{"formula": "AlInO3", "sg": "#146", "case": "(0001) biaxial strain, ε_∥ = +2.25%, ε_⊥ = 0", "xc": "GLLB-SC", "remark": "doubtful", "hole effective mass (harmonic mean over directions) [m_e]": 2.919}
{"formula": "AlSc2N3", "sg": "#71", "case": "(001)-plane biaxial strain: -3%", "xc": "r2SCAN meta-GGA", "hole effective mass (harmonic mean over directions) [m_e]": 0.403, "ΔE vs. the undeformed cell [meV/atom]": 32.91, "mean in-plane stress σ_∥ (positive = tensile) [GPa]": -17.14}
{"formula": "Al2SrSe4", "sg": "#66", "xc": "r2SCAN meta-GGA", "remark": "doubtful", "hole effective mass (harmonic mean over directions) [m_e]": 0.732}
{"formula": "ZrSiC2", "sg": "#156", "xc": "DFT-LDA", "hole effective mass (harmonic mean over directions) [m_e]": 0.516}
{"formula": "NbLaSn2O6", "sg": "#225", "xc": "DFT (PBE)", "hole effective mass (harmonic mean over directions) [m_e]": 0.456}
{"formula": "Ga7AlP3As5", "sg": "Pm", "case": "+2% biaxial strain in the (001) plane, other dimensions held", "xc": "DFT (PBEsol)", "hole effective mass (harmonic mean over directions) [m_e]": 0.123, "ΔE vs. the undeformed cell [meV/atom]": 9.323, "mean in-plane stress σ_∥ (positive = tensile) [GPa]": 3.441}
{"formula": "HfTiO4", "sg": "P-4m2", "xc": "r2SCAN meta-GGA", "remark": "doubtful", "hole effective mass (harmonic mean over directions) [m_e]": 1.228}
{"formula": "Ba3O2S", "sg": "#139", "xc": "DFT (PBEsol)", "remark": "doubtful", "hole effective mass (harmonic mean over directions) [m_e]": 0.843}
{"formula": "Zn5S3SeTe", "sg": "#44", "case": "(001)-plane biaxial strain: -1.5%", "xc": "r2SCAN meta-GGA", "remark": "doubtful", "hole effective mass (harmonic mean over directions) [m_e]": 0.466}
{"formula": "Sn2GeSe6", "sg": "P-31m", "xc": "TASK", "hole effective mass (harmonic mean over directions) [m_e]": 0.434}
{"formula": "Ge3C5", "sg": "#215", "xc": "optB86b-vdW", "hole effective mass (harmonic mean over directions) [m_e]": 0.535}
{"formula": "PbCdSSe", "sg": "R3m", "case": "+3% biaxial strain in the (0001) plane", "xc": "r2SCAN+rVV10", "hole effective mass (harmonic mean over directions) [m_e]": 0.567, "ΔE vs. the undeformed cell [meV/atom]": 13.46, "mean in-plane stress σ_∥ (positive = tensile) [GPa]": 2.952}
{"formula": "InB2N3", "sg": "#193", "xc": "r2SCAN+rVV10", "hole effective mass (harmonic mean over directions) [m_e]": 1.091}
{"formula": "HfSnGe2O8", "sg": "I-4", "xc": "PW91", "remark": "doubtful", "hole effective mass (harmonic mean over directions) [m_e]": 4.666}
{"formula": "ordered Ge0.125Si0.875", "sg": "#160", "xc": "GFN1-xTB (tight binding)", "hole effective mass (harmonic mean over directions) [m_e]": 0.287}
{"formula": "Pb2NaRbF6", "sg": "#123", "xc": "DFT-LDA", "hole effective mass (harmonic mean over directions) [m_e]": 1.051}